unsupported (11-20) nanosheet of 10 cation layers taken from the wurtzite polymorph of AlN (P6_3mc), with 1 H2O taken up on each face per 27 Å² cell | r2SCAN+rVV10 (remark: not checked against measurements; sensitive to the arrangement of H; the k-mesh can miss a band edge) | ionisation energy (mean of both faces): 5.38 eV | electron affinity (mean of both faces): 2.57 eV | calculated band gap (counting any surface states): 2.80 eV
isolated slab with 3 metal-atom layers built from bulk ferroelectric Pca21 Hf0.5Zr0.5O2 in the (111) orientation, polar axis c, Hf and Zr in alternate planes, with 4 H2O taken up on each face per 45 Å² cell | r2SCAN+rVV10 (remark: not checked against measurements; some molecules are loosely bound and turn easily; sensitive to the arrangement of H; the k-mesh can miss a band edge) | ionisation energy (polarization's positive face): 5.26 eV | ionisation energy (polarization's negative face): 7.64 eV | electron affinity (polarization's positive face): 1.07 eV | electron affinity (polarization's negative face): 3.45 eV | calculated band gap (counting any surface states): 4.19 eV
a free-standing (011) film of 8 cation layers cut from polar orthorhombic (Pca21) HfO2, polar axis c, at -1.5% biaxial strain, bare, faces named by its polarization as cut | r2SCAN+rVV10 (remark: not checked against measurements; the film left that phase as it relaxed, and what it became depends on the search; the k-mesh can miss a band edge) | ionisation energy (polarization's positive face): 6.04 eV | ionisation energy (polarization's negative face): 6.04 eV | electron affinity (polarization's positive face): 1.76 eV | electron affinity (polarization's negative face): 1.76 eV | calculated band gap (counting any surface states): 4.28 eV
isolated slab with 6 metal-atom layers built from bulk ferroelectric Pca21 Hf0.5Zr0.5O2 in the (001) orientation, polar axis c, Hf and Zr in alternate planes, 1×2 cell, with 2 × (OH⁻ added on the positive face and H⁺ added on the negative face), doped with 2 La for Hf and 1 O vacancy per 53 Å² cell, dopants in the middle layers | r2SCAN+rVV10 (remark: not checked against measurements; the doped film is only metastable; sensitive to the arrangement of H; the k-mesh can miss a band edge) | ionisation energy (polarization's positive face): 6.77 eV | ionisation energy (polarization's negative face): 5.90 eV | electron affinity (polarization's positive face): 2.69 eV | electron affinity (polarization's negative face): 1.82 eV | calculated band gap (counting any surface states): 4.08 eV
free-standing (100) film of 3 cation layers cut from body-centred tetragonal (P42/mnm) ZnO, indexed on a 5.5 × 5.5 × 3.3 Å cell, bare | HSE06 on r2SCAN+rVV10 geometries (remark: not checked against measurements; the k-mesh can miss a band edge) | ionisation energy (mean of both faces): 6.54 eV | electron affinity (mean of both faces): 3.73 eV | calculated band gap (counting any surface states): 2.81 eV
free-standing ZrO2 slab (parent phase: non-polar orthorhombic Pbcn, orientation: (110), cation layers: 4), indexed on a 5.0 × 5.6 × 5.2 Å cell, with 3 H2O taken up on each face per 39 Å² cell | one-shot HSE06 on r2SCAN+rVV10 orbitals and geometries (remark: not checked against measurements; the Pbcn crystal isn't quite a minimum; it may have no barrier to the lower form; some molecules are loosely bound and turn easily; sensitive to the arrangement of H; only metastable; the k-mesh can miss a band edge) | ionisation energy (mean of both faces): 7.89 eV | electron affinity (mean of both faces): 1.90 eV | calculated band gap (counting any surface states): 5.99 eV
freestanding MgO thin film with (110) surfaces and 10 cation layers derived from the Fm-3m rocksalt structure, 2×2 cell, with 2 × (O replaced by NH) on each face per 50 Å² cell | r2SCAN+rVV10 (remark: not checked against measurements; sensitive to the arrangement of H; the k-mesh can miss a band edge) | ionisation energy (face with the higher vacuum level): 4.21 eV | ionisation energy (face with the lower vacuum level): 3.99 eV | electron affinity (face with the higher vacuum level): 2.37 eV | electron affinity (face with the lower vacuum level): 2.15 eV | calculated band gap (counting any surface states): 1.84 eV
substrate-free HfO2 film 6 cation layers thick, cut parallel to the (101) plane of the tetragonal P42/nmc crystal, indexed on a 3.6 × 3.6 × 5.2 Å cell, bare, doped with 1 Ba for Hf and 1 O vacancy per 45 Å² cell, dopants in the middle layers | one-shot HSE06 on r2SCAN+rVV10 orbitals and geometries (remark: not checked against measurements; includes the doped film's leaving its phase; the k-mesh can miss a band edge) | ionisation energy (face with the higher vacuum level): 7.26 eV | ionisation energy (face with the lower vacuum level): 7.15 eV | electron affinity (face with the higher vacuum level): 1.85 eV | electron affinity (face with the lower vacuum level): 1.74 eV | calculated band gap (counting any surface states): 5.41 eV
a free-standing (100) film of 6 cation layers cut from brookite (Pbca) TiO2, indexed on a 9.2 × 5.4 × 5.1 Å cell, with 3 HF taken up on each face per 28 Å² cell | HSE06 on r2SCAN+rVV10 geometries (remark: this method missed its lab check; some molecules are loosely bound and turn easily; sensitive to the arrangement of H; the k-mesh can miss a band edge) | ionisation energy (from the bulk band edge, mean of both faces): 8.84 eV
a free-standing (-201) film of 10 cation layers cut from β (C2/m) Ga2O3, indexed on a 12.2 × 3.0 × 5.8 Å cell, bare | r2SCAN+rVV10 (remark: not checked against measurements; the k-mesh can miss a band edge) | ionisation energy (mean of both faces): 8.02 eV | electron affinity (mean of both faces): 5.26 eV | calculated band gap (counting any surface states): 2.76 eV
free-standing α-Al2O3(01-12) thin film (corundum, R-3c, 8 cation layers), indexed on a 4.8 × 4.8 × 13.0 Å cell, with 1 × (O replaced by 2 F) on each face per 24 Å² cell | r2SCAN+rVV10 (remark: the same calculation in HSE06 missed its lab check; the k-mesh can miss a band edge) | ionisation energy (from the bulk band edge, mean of both faces): 9.93 eV
isolated slab with 6 metal-atom layers built from bulk ferroelectric Pca21 HfO2 in the (001) orientation, polar axis c, 1×2 cell, with 2 × (OH⁻ added on the positive face and H⁺ added on the negative face), doped with 1 Ce for Hf per 52 Å² cell, dopants in the outermost cation layer at the polarization's positive face | r2SCAN+rVV10 (remark: not checked against measurements; sensitive to the arrangement of H; the k-mesh can miss a band edge) | ionisation energy (polarization's positive face): 6.88 eV | ionisation energy (polarization's negative face): 5.78 eV | electron affinity (polarization's positive face): 4.94 eV | electron affinity (polarization's negative face): 3.84 eV | calculated band gap (counting any surface states): 1.94 eV
free-standing (110)-cut slab of CaF₂-type CeO2 (Fm-3m) containing 5 cation planes, bare | r2SCAN+rVV10 (remark: the same calculation in HSE06 missed its lab check; the k-mesh can miss a band edge) | ionisation energy (from the bulk band edge, mean of both faces): 5.48 eV
substrate-free HfO2 film 6 cation layers thick, cut parallel to the (101) plane of the tetragonal P42/nmc crystal, indexed on a 3.6 × 3.6 × 5.2 Å cell, bare, doped with 1 Ti for Hf per 45 Å² cell, dopants in the outermost cation layer | one-shot HSE06 on r2SCAN+rVV10 orbitals and geometries (remark: not checked against measurements; includes the doped film's leaving its phase; the k-mesh can miss a band edge) | ionisation energy (face near the dopants): 8.03 eV | ionisation energy (far face): 5.61 eV | electron affinity (face near the dopants): 4.16 eV | electron affinity (far face): 1.74 eV | calculated band gap (counting any surface states): 3.87 eV
freestanding GeO2 thin film with (001) surfaces and 10 cation layers derived from the orthorhombic α-PbO2-type structure (Pbcn), indexed on a 4.3 × 5.3 × 4.8 Å cell, bare | r2SCAN+rVV10 (remark: the same calculation in HSE06 missed its lab check; the k-mesh can miss a band edge) | ionisation energy (from the bulk band edge, mean of both faces): 8.12 eV
substrate-free ZrO2 film 6 cation layers thick, cut parallel to the (101) plane of the tetragonal P42/nmc crystal, indexed on a 3.6 × 3.6 × 5.2 Å cell, bare, doped with 2 Al for Zr and 1 O vacancy per 45 Å² cell, dopants in the middle layers | one-shot HSE06 on r2SCAN+rVV10 orbitals and geometries (remark: not checked against measurements; the doped film is only metastable; the k-mesh can miss a band edge) | ionisation energy (face with the higher vacuum level): 7.91 eV | ionisation energy (face with the lower vacuum level): 7.83 eV | electron affinity (face with the higher vacuum level): 2.67 eV | electron affinity (face with the lower vacuum level): 2.59 eV | calculated band gap (counting any surface states): 5.23 eV